CeUVO6 (space group P-31c) | r2SCAN+U | 5d orbital population per Ce atom (occupied states) 1.0 | centroid of the occupied Ce 5d PDOS (E_VBM = 0) -5.00 eV | 4f orbital population per Ce atom (occupied states) 1.2 | centroid of the occupied Ce 4f PDOS (E_VBM = 0) -0.27 eV | 6d orbital population per U atom (occupied states) 1.7 | centroid of the occupied U 6d PDOS (E_VBM = 0) -5.68 eV
Ti2PS10 (space group P21212) | r2SCAN+rVV10 | 3d orbital population per Ti atom (occupied states) 2.7 | centroid of the occupied Ti 3d PDOS (E_VBM = 0) -2.35 eV | 3p orbital population per P atom (occupied states) 2.8 | 3p orbital population per S atom (occupied states) 4.3 | centroid of the occupied S 3p PDOS (E_VBM = 0) -3.09 eV
SrNiPdSn2 (space group I-4m2) | r²SCAN | 5p orbital population per Sn atom (occupied states) 3.1 | band center ε_5p − EF of occupied Sn states -2.73 eV
TiPtZn (space group P63/mmc) | r²SCAN | 3d orbital population per Ti atom (occupied states) 3.0 | band center ε_3d − EF of occupied Ti states -1.89 eV | 5d orbital population per Pt atom (occupied states) 9.1 | band center ε_5d − EF of occupied Pt states -3.73 eV | 3d orbital population per Zn atom (occupied states) 9.9 | band center ε_3d − EF of occupied Zn states -7.42 eV
Sr2MgAg4Zn3 (space group P-4m2) | r²SCAN | 4d orbital population per Ag atom (occupied states) 9.9 | band center ε_4d − EF of occupied Ag states -5.16 eV | 3d orbital population per Zn atom (occupied states) 10 | band center ε_3d − EF of occupied Zn states -7.47 eV
ZrTaN (space group P4/nmm) | r²SCAN | 4d orbital population per Zr atom (occupied states) 2.6 | band center ε_4d − EF of occupied Zr states -3.45 eV | 5d orbital population per Ta atom (occupied states) 3.9 | band center ε_5d − EF of occupied Ta states -2.07 eV | 2p orbital population per N atom (occupied states) 4.1 | band center ε_2p − EF of occupied N states -5.35 eV
Ba2AlSn2 (space group Ibam) | r²SCAN | 5p orbital population per Sn atom (occupied states) 3.6 | band center ε_5p − EF of occupied Sn states -1.43 eV
AuNb4Te8 (space group R-3m) | r2SCAN+rVV10 | 5d orbital population per Au atom (occupied states) 9.8 | band center ε_5d − EF of occupied Au states -3.99 eV | 4d orbital population per Nb atom (occupied states) 4.3 | band center ε_4d − EF of occupied Nb states -2.52 eV | 5s orbital population per Te atom (occupied states) 1.8 | band center ε_5s − EF of occupied Te states -11.59 eV
HfI2Cl2 (space group P2/c) | r2SCAN+rVV10 | 5d orbital population per Hf atom (occupied states) 2.6 | 5p orbital population per I atom (occupied states) 5.2 | centroid of the occupied I 5p PDOS (E_VBM = 0) -1.14 eV | 3p orbital population per Cl atom (occupied states) 5.3 | centroid of the occupied Cl 3p PDOS (E_VBM = 0) -3.57 eV
ErMo(CN)8·4H2O (space group P4/nmm) | r2SCAN+rVV10 | 2p orbital population per O atom (occupied states) 5.0 | centroid of the occupied O 2p PDOS (E_VBM = 0) -3.80 eV | 2p orbital population per N atom (occupied states) 3.6 | centroid of the occupied N 2p PDOS (E_VBM = 0) -2.57 eV | 1s orbital population per H atom (occupied states) 0.4 | centroid of the occupied H 1s PDOS (E_VBM = 0) -6.93 eV
K2GeP2 (space group Ibam) | r2SCAN+rVV10 | 3p orbital population per K atom (occupied states) 6.0 | centroid of the occupied K 3p PDOS (E_VBM = 0) -14.42 eV | 4s orbital population per Ge atom (occupied states) 1.3 | centroid of the occupied Ge 4s PDOS (E_VBM = 0) -9.36 eV | 4p orbital population per Ge atom (occupied states) 2.5 | 3p orbital population per P atom (occupied states) 4.1
lutetium tribromide (space group C2/m) | r2SCAN+rVV10 | 5d orbital population per Lu atom (occupied states) 1.8 | 4f orbital population per Lu atom (occupied states) 14 | centroid of the occupied Lu 4f PDOS (E_VBM = 0) -3.40 eV | 4p orbital population per Br atom (occupied states) 5.3 | centroid of the occupied Br 4p PDOS (E_VBM = 0) -1.42 eV